Computed values

[PBEsol] Zr2WAu in P4/mmm: C13 = 129.6 GPa, C33 = 184.9 GPa, C44 = 56.72 GPa, ν_VRH = 0.360, polycrystalline longitudinal sound velocity = 4.251 km s⁻¹, polycrystalline transverse sound velocity = 1.988 km s⁻¹
[vdW-DF2] oxygen in I4/mmm, P = 4 GPa: average volume per atom = 10 A^3/atom
[r2SCAN+D3(BJ)] calcium telluride in R-3m: directional harmonic mean hole mass ⟨1/mh*⟩⁻¹ = 0.698 m_0
[v2-sregTM] CoIrAl in F-43m, ↑↑↓ spin order: DOS within ~0.4 eV of EF = 0.614 states/eV per atom, spin polarisation in the vicinity of the Fermi level = -20.64 %, largest atomic spin magnetic moment = 1.860 Bohr magnetons
[r2SCAN+D3(BJ)] C12H16CdN2S8 in C2/m, biaxial ε∥ = -1.6%, (010) plane (remark: doubtful): effective mass of electrons = 1.56 m_0
[HSE06] strontia in P63/mmc: computed VBM–CBM gap = 4.5 eV [lab value: SrO (Fm-3m): band gap = 5.8 eV]
[GFN1-xTB (tight binding)] W4NiGaS8 in F-43m: average volume per atom = 18 A^3/atom
[r2SCAN] LiCuS in Cmcm: formation energy from the elements = -0.8 eV per atom